Calculated properties

crystal	space group	system	method	remark	result
In3Al2GaP3As3	#8	under uniaxial strain of -3% in the [001] direction, other dimensions fixed	HSE06@PBE	-	calculated band gap 1.91 eV
In2GaBSb4	#160	-	PET-OMat-S (machine-learned potential)	-	volume 30.2 Å³/atom
TeSe2	#96	-	HSE03	doubtful: the step to a band edge, which was taken from another method's bands, may not hold here	calculated smallest direct gap 1.325 eV
Hf2ZrTiS8	#111	under 10 GPa	mBJ	-	calculated band gap 1.20 eV
Sr2TiNbO6	P4/mmm	+3% uniaxial strain along [100]	SevenNet-0 (machine-learned potential)	-	volume 13.2 Å³/atom
lead(II) titanate	#221	at the lattice parameters of PbHfO3	DFT (PBEsol)	-	mean distance to the nearest neighbour 2.233 Å; mean distance from the Ti site to its 6 nearest neighbours 2.062 Å
NaHTa2O6	#146	-	DFT (PBE)	doubtful	hole mass (harmonic mean over directions) 2.815 m_e
Ge2Si	C2/m	at 4 GPa	PET-OMat-S (machine-learned potential)	-	lowest optical phonon at the zone centre (negative if imaginary) 82.72 cm⁻¹